Simulation summary

TiSi2 [Fddd], Sn on Si's site, with a the shortest axis and c the longest by r2SCAN (remark: not checked against measurements) => formation energy relative to that of Sn's most stable site (extreme Ti-rich limit, where a native defect costs no energy) 0.00 eV, formation energy relative to that of Sn's most stable site (extreme Si-rich limit, where a native defect costs no energy) 1.24 eV, formation energy relative to that of Sn's most stable site (chemical potentials midway between their two extremes) 0.00 eV